When an O atom (in C7H8OSi; bonded to C and Si; accepting an H bond from O) of the adsorbed product of the step O-H* + O-SiPh(OMe)2* → (O)2SiPh(OMe)* + MeOH (earlier: SiPh(OMe)3 binds at O-H and loses OMe as MeOH) on amorphous SiO2 with 4.1 OH per nm² (coverage 0.69 per nm²) is calculated with r2SCAN+rVV10 (remark: one small patch, and a learned potential made the glass; the surface is metastable, as it has a lower form; the product may have lower forms), the bonded O–C distance is 1.44 Å, the bonded O–Si distance is 1.63 Å, the H···A distance as acceptor A in O–H···A is 1.99 Å and the vertical offset Δz from the highest non-H atom of the pre-adsorption surface is 0.7 Å.

When self-trapped holes (a peroxide at charge +2) in amorphous InGaZnO4 (on atoms within a few Å of an O site at the top of the valence band, originally bonded to Zn at 1.87 Å, Zn at 1.90 Å, In at 2.06 Å) is calculated with HISS (remark: a learned potential made the glass; not checked against measurements, and a related check on crystals missed; one site in one model), the transition level (2+/0) below Ec is 2.38 eV and the transition level (2+/0) above Ev is 1.07 eV.